r2SCAN+U run on BiSc7Cr8Te8O48 (No. 2) finished: volume per atom = 11.4 Å³ per atom
DFT (r2SCAN) run on Ga4NbO8 (No. 12) finished: volume per atom = 11.5 Å³ per atom
DFT (r2SCAN) run on Hf8Ti8Pd48O (P3m1), no spin finished: volume per atom = 15.3 Å³ per atom
DFT (r2SCAN) run on Ca3Mg4In4 (No. 71) finished: volume per atom = 26.9 Å³ per atom